Simulation summary

Q: What does DFT-r2SCAN give for Cl_O in amorphous Ga-Zn oxide (Ga:Zn = 1:5) (on O site, pre-defect bond distances 1.82 Å to Ga and 1.94/2.07/2.11 Å to Zn) (remark: a learned potential made the glass; not checked against measurements; one site in one model)?
A: The Fermi level, counted upwards from the conduction band minimum, at which the ion takes two electrons and parts into a neutral O vacancy and a distant ion (charge +1) is -0.05 eV.

Q: What does DD-PBE0 on HSE06 geometries give for magnesium on the aluminum site adjacent to zinc on the aluminum site in wurtzite aluminum nitride (charge 0, spin 1, about Cs symmetry, nucleus: Al with 4 N at 1.88 to 1.89 Å, 1.88 Å from the atom with the most spin, mean of 2 alike)?
A: The quadrupole coupling constant C_Q(²⁷Al) is 2.72 MHz and the net unpaired spin inside the atomic Voronoi polyhedron is -0.002 electrons.

Task: estimate the RPBE//rev-vdW-DF2 result for the Ni(CH2CHCH2)2* → Ni(CH2CHCH2)(CH2CCH2)* + H* reaction on Ni-precovered (22.9 Ni/nm²), Ni-terminated δ-Ni2Si(100) with axes b < a < c (A = 1.05 nm²) (remark: the program warned about an electronic state; the clean surface was searched harder than the layer; only an estimate, as no saddle converged; it binds differently on the clean surface).
Answer: ΔΔE_TS (covered − clean, each vs. gas phase) -0.48 eV

Q: What does r2SCAN on r2SCAN+rVV10 geometries give for an O atom (in a molecule with no bond to the surface; bonded to H and C; accepting an H bond from O, donating an H bond to O) of intact adsorbed 2,2,6,6-tetramethyl-3,5-heptanedione (enol) on hydroxylated α-Al2O3(0001), with 15.3 bridging OH per nm² (coverage 0.73 per nm²)?
A: The initial-state Bader charge of O (no core hole) is -1.24 e, the final-state partial charge on O from Bader analysis, including the charge of the core hole is -0.79 e and the change in adsorbate Bader electron population from the ground state to the core-hole state (overestimates electron transfer) is 0.07.

Task: estimate the r2SCAN+rVV10 result for co-substituted antipolar Pbca-ZrO2 with La at a cation fraction of 6.25% and F at an anion fraction of 3.12% (zero stress, one Zr30La2O62F2 special quasirandom structure (SQS)) (remark: not checked against measurements).
Answer: ΔE vs. Pca2_1 -6.7 meV per formula unit

Q: What does DFT-HSE06 give for (Sc, V)-codoped t-Hf0.5Zr0.5O2 (P42/nmc) with dopants on 9.38% and 9.38% of cation sites, respectively (zero stress, one Hf13Zr13Sc3V3O64 special quasirandom structure (SQS)) (remark: not checked against measurements; the tetragonal cell is distorted, and is tetragonal only on average)?
A: The calculated energy band gap (counting any defect levels) is 3.9 eV.

Q: What does PBEsol ΔSCF on r2SCAN+rVV10 geometries give for a C atom (bonded to 2 H, O and C; one of 4 alike) of intact adsorbed Hf(OEt)4 on am-SiO2 with a surface OH concentration of 4.1 per nm² (θ = 0.34 nm⁻²) (remark: its lab check passed, but had no case like this; one small patch, and a learned potential made the glass; the surface is metastable, as it has a lower form; at best metastable, as a reacted form is lower)?
A: The C 1s binding energy (referenced to the vacuum level of the adsorbate-free surface, calibrated to one measured line) is 291.85 eV.

Task: estimate the r2SCAN+rVV10 result for Al_4 on hydroxylated m-HfO2(-111) (2.3 terminal and 2.3 bridging OH groups per nm²) (lowest total energy among the structures sampled, no cluster-surface reaction) (remark: this method missed its lab check).
Answer: cluster binding energy per atom vs. separated adatoms on the surface (positive = bound) 0.29 eV, E/atom above the bulk metal 1.00 eV and binding energy per atom relative to free atoms (positive = bound) 2.73 eV

Task: estimate the r2SCAN+rVV10 result for one Cr atom on free-standing monolayer 1H-MoS2 with two S vacancies, one in each face and as close as they can be, at 4% biaxial tension (where it lands).
Answer: net atomic charge of Cr from Bader analysis 0.70 e, atomic moment of chromium by Hirshfeld analysis 4.15 Bohr magnetons, total spin moment M_tot 4 Bohr magnetons and r_min(Cr–Mo) 2.69 Å

Task: estimate the optB88-vdW//rev-vdW-DF2 result for N2 adsorbed on Ir(111) precovered with 2.5 Me-amd per nm² (1.61 nm² cell, Me-amd: N,N'-dimethylacetamidinate) (remark: the same calculation in rev-vdW-DF2 missed its lab check on clean surfaces).
Answer: adsorption energy, with more negative values meaning stronger binding -0.62 eV

Task: estimate the transition-state theory on RPBE with r2SCAN+rVV10's prefactor result for an isolated Mg adatom at the A-type step (square microfacet) of Os(0001) (remark: the same calculation in r2SCAN+rVV10 missed its lab check on barriers).
Answer: per-path rate constant for interlayer hopping down the step at 25 °C 5.3e+10 s⁻¹ and per-path rate constant for interlayer hopping down the step at 100 °C 1.1e+11 s⁻¹

Q: What does DFT-PBEsol give for Mg diffusion along the coincidence interface of Mo(001) with TiN(001) (coincidence-site match of 8:9 surface cells, θ = 45°, TiN strain -0.7%, -0.7%) (remark: the same calculation in r2SCAN missed its lab check; an idealized interface)?
A: The segregation energy from the Mo lattice interior, most stable bulk site as reference (negative = stable segregation) is -0.81 eV.

Task: estimate the LC-ωPBE-D3(BJ)/SMD//B3LYP-D4 result for the rupture of the Si–N linkage upon HF2⁻ attack on Si(OH)3–NHSiH3 (a molecular model of silicon nitride) in aqueous media (4 additional explicit water molecules, 1 M etchant, associative mechanism) (remark: this method missed its lab check; the change with temperature is unreliable; ωB97M-V's Si-N barriers are far below those from measured etch rates).
Answer: log₁₀(k_TST/s⁻¹) per bond (80 °C, [etchant] = 1 M) 3.7

Task: estimate the LC-ωPBE-D3(BJ)/SMD//B3LYP-D4 result for the aqueous H2O2 etch step on an oxidized Hf nitride surface (cluster Hf(OH)3-NHHf(OH)3, Hf-N bond broken, O-O bond kept) (plus 3 explicit H2O, etchant conc. 1 M, route beginning with attachment of the incoming group to the metal) (remark: this method missed its lab check; the change with temperature is unreliable; the metal has fewer neighbors than in many solids, so may react far more easily than its film; the metal may hold too few waters; ωB97M-V's barriers on metals are below measured ones; forms with a further bridge, which can be much lower, were left out).
Answer: log₁₀(k_TST/s⁻¹) per bond (80 °C, [etchant] = 1 M) 2.3

Q: What does HSE06 on r2SCAN geometries give for a Ga atom (bonded to 5 O at 1.85 to 2.07 Å) (the lower in coupling of 2 such) in a-GaZnO (Ga:Zn = 5:1) (no defects, quench #6) (remark: such values missed their lab check; a learned potential made the glass)?
A: The quadrupole interaction constant C_Q of the ⁷¹Ga nucleus is -20.0 MHz.

Q: What does r2SCAN+rVV10//rev-vdW-DF2 give for AlH2(acac) adsorbed on Al/Ru-terminated RuAl(110) (acac: acetylacetonate) (remark: the same calculation in rev-vdW-DF2 missed its lab check; the slab's lower magnetic state isn't used)?
A: The adsorption energy, with more negative values meaning stronger binding is -4.24 eV and the formation energy referenced to solid Al and gas-phase CH4, H2O and H2 is 0.68 eV.